crystal & theory & remark & result \\
\hline
a single Au adatom at a close-packed step of Cu(100) & transition-state theory on PBEsol with r2SCAN+rVV10's prefactor & the same calculation in r2SCAN+rVV10 missed its lab check on barriers & hop frequency per pathway along the bottom of the step at 25 °C 4.4e+06 s⁻¹; hop frequency per pathway along the bottom of the step at 100 °C 6.2e+07 s⁻¹; hop frequency per pathway along the bottom of the step at 250 °C 1.2e+09 s⁻¹; hop frequency per pathway along the bottom of the step at 400 °C 6.6e+09 s⁻¹ \\
a single Rh adatom at a B step (with a triangular microfacet) of Rh(111) & transition-state theory on RPBE with PBEsol's prefactor & the same calculation in r2SCAN+rVV10 missed its lab check on barriers & hop frequency per pathway along the bottom of the step at 25 °C 860 s⁻¹; hop frequency per pathway along the bottom of the step at 100 °C 63000 s⁻¹; hop frequency per pathway along the bottom of the step at 250 °C 8.3e+06 s⁻¹; hop frequency per pathway along the bottom of the step at 400 °C 1.2e+08 s⁻¹ \\
a single Au adatom at an A step (with a square microfacet) of Co(0001) & transition-state theory on RPBE & the same calculation in r2SCAN+rVV10 missed its lab check on barriers & hop frequency per pathway along the bottom of the step at 25 °C 2.1e+08 s⁻¹; hop frequency per pathway along the bottom of the step at 100 °C 1.3e+09 s⁻¹; hop frequency per pathway along the bottom of the step at 250 °C 1e+10 s⁻¹; hop frequency per pathway along the bottom of the step at 400 °C 3.2e+10 s⁻¹ \\
a single Ir adatom at an A step (with a square microfacet), with Ag in every second site of its edge, of Ir(111) & transition-state theory on RPBE with r2SCAN+rVV10's prefactor & the same calculation in r2SCAN+rVV10 missed its lab check on barriers; the adatom is metastable, as it's lower once it enters or rearranges the surface; the added element's arrangement is assumed & hop frequency per pathway along the bottom of the step at 25 °C 4.9e-08 s⁻¹; hop frequency per pathway along the bottom of the step at 100 °C 0.00047 s⁻¹; hop frequency per pathway along the bottom of the step at 250 °C 17 s⁻¹; hop frequency per pathway along the bottom of the step at 400 °C 5500 s⁻¹ \\
a single Ru adatom at a B step (with a triangular microfacet), with Ge in every third site of its edge, of Ru(0001) & transition-state theory on RPBE with PBEsol's prefactor & the same calculation in r2SCAN+rVV10 missed its lab check on barriers; the adatom is metastable, as it's lower once it enters or rearranges the surface; functionals disagree on its spin; the added element's arrangement is assumed & hop frequency per pathway along the bottom of the step at 25 °C 18 s⁻¹; hop frequency per pathway along the bottom of the step at 100 °C 2900 s⁻¹; hop frequency per pathway along the bottom of the step at 250 °C 950000 s⁻¹; hop frequency per pathway along the bottom of the step at 400 °C 2.3e+07 s⁻¹ \\
Ag adatom at a close-packed Mo(110) step & transition-state theory on RPBE with r2SCAN+rVV10's prefactor & the same calculation in r2SCAN+rVV10 missed its lab check on barriers; only a scale, as the barrier is under 3 kT & hop frequency per pathway along the bottom of the step at 400 °C 6.6e+10 s⁻¹ \\